First-principles data

According to DFT (LDA), Au2BaGeS2Se2 (P21212) has a mean atomic volume of 24 Å^3/atom.